Computed values

Within r2SCAN-D4//ωB97X-D3(BJ), the gas-phase dissociative electron attachment e⁻ + HfCl(NMe2)2 → Hf(NMe2)2⁻ + Cl (remark: not checked against measurements) is found to have a 0 K thermochemical threshold energy of 5.36 eV.
dissociative electron capture by gaseous ReI3 to give ReI2⁻ and atomic iodine was studied in r2SCAN-D4//ωB97X-D3(BJ) (remark: not checked against measurements), where its 0 K thermochemical threshold energy equals 0.29 eV.
Within PBE0-D3(BJ)//ωB97X-D3(BJ), the gas-phase dissociative ionization e⁻ + YCl2(NEtMe) → YCl2⁺ + NEtMe + 2 e⁻ (remark: not checked against measurements) is found to have a 0 K thermochemical threshold energy of 10.23 eV.
gas-phase dissociative attachment (e + W(CO)3(NH3) → NH3 + W(CO)3⁻) was studied in ωB97M-V//ωB97X-D3(BJ) (remark: not checked against measurements), where its 0 K thermochemical threshold energy equals -0.08 eV.
Within CCSD(T)//ωB97X-D3(BJ), dissociative electron capture by gaseous TiF3(NH3) to give TiF2(NH3)⁻ and atomic fluorine (remark: not checked against measurements) is found to have a 0 K thermochemical threshold energy of 5.91 eV.
the gas-phase dissociative electron attachment e⁻ + InCl2(NMe2) → InCl(NMe2) + Cl⁻ was studied in B2GP-PLYP-D3(BJ)//ωB97X-D3(BJ) (remark: not checked against measurements), where its 0 K thermochemical threshold energy equals 0.12 eV.
Within B2GP-PLYP-D3(BJ)//ωB97X-D3(BJ), electron ionization of gaseous NbH with loss of a neutral hydrogen atom to leave Nb⁺ + 2e⁻ (remark: not checked against measurements; an atom's spin-orbit lowering may be too small) is found to have a 0 K thermochemical threshold energy of 9.32 eV.
Within ωB97M-V//ωB97X-D3(BJ), the gas-phase DEA reaction WI2 + e⁻ → WI + I⁻ (remark: not checked against measurements) is found to have a 0 K thermochemical threshold energy of 0.19 eV.
the ionizing electron–MnBr(CO)2 collision in the gas phase that yields the MnBr(CO) cation, a neutral CO fragment and 2 free electrons was studied in B2GP-PLYP-D3(BJ)//ωB97X-D3(BJ) (remark: not checked against measurements; spin-contaminated), where its 0 K thermochemical threshold energy equals 7.50 eV.
the gas-phase dissociative electron attachment e⁻ + CuH(dmap) → CuH + dmap⁻ (dmap: 1-dimethylamino-2-propoxo) was studied in ωB97M-V//ωB97X-D3(BJ) (remark: not checked against measurements), where its 0 K thermochemical threshold energy equals 0.86 eV.
the gas-phase dissociative electron attachment e⁻ + BCl2 → BCl⁻ + Cl was studied in CCSD(T)//ωB97X-D3(BJ) (remark: not checked against measurements), where its 0 K thermochemical threshold energy equals 3.42 eV.
Within ωB97M-V//ωB97X-D3(BJ), the gas-phase dissociative ionization e⁻ + Zn(MeCp) → Zn⁺ + MeCp + 2 e⁻ (remark: not checked against measurements) is found to have a 0 K thermochemical threshold energy of 9.96 eV.